Simulation summary

At the RPBE level, Nb3WSi8 in Immm, No. 71 shows a near-Fermi-level density of states (DOS, window half-width ≈ 0.4 eV) of 0.284 states/eV per atom.